Sn2BiYO7 in No. 74, electrons as charge carriers / r2SCAN+SOC / (PF/τ)_max (300 K) 4.2 ×10¹⁰ W/(m K² s) / (PF/τ)_max (600 K) 11 ×10¹⁰ W/(m K² s) / (PF/τ)_max (900 K) 16 ×10¹⁰ W/(m K² s)